Within r²SCAN+rVV10, the band of the Si-O stretch of OH bonded to Si (mixed with the motion of the slab's own bonds; bend of OH bonded to Si; the highest in wavenumber of 3 such; one mode per cell) at the reacting site after the step O-H* + Si(nPr)(OMe)3 → O-Si(nPr)(OMe)2* + MeOH on hydroxylated (101) face of α-cristobalite SiO2 with 4.9 OH nm⁻² present as single silanols (1.6 nm² cell) (remark: not checked against measurements; the product may have lower forms) is found to have a surface-normal component of the infrared intensity per cell of 13 km/mol.

The band of the bend of SiH bonded to three Si (2 modes per cell) at the reacting site after the step SiH4(g) → SiH3* + H* (at neighbouring atoms of two dimers in one row (bare Si and bare Ge)) on clean 2×1-reconstructed Si(001) surface (2.4 nm² cell) was studied in rev-vdW-DF2 (remark: not checked against measurements; the product may have lower forms), where its surface-normal component of the infrared intensity per cell equals 0.0 km/mol.